{"formula": "gas-phase ion-pair formation e⁻ + AlMe2(OMe) → AlMe(OMe)⁺ + CH3⁻ + e⁻", "xc": "B2GP-PLYP-D3(BJ)//ωB97X-D3(BJ)", "remark": "not checked against measurements", "thermochemical threshold Eth(0 K) [eV]": 9.80}
{"formula": "the gas-phase dissociative electron attachment e⁻ + SbF3 → SbF2⁻ + F", "xc": "PBE0-D3(BJ)//ωB97X-D3(BJ)", "remark": "not checked against measurements", "thermochemical threshold Eth(0 K) [eV]": 3.48}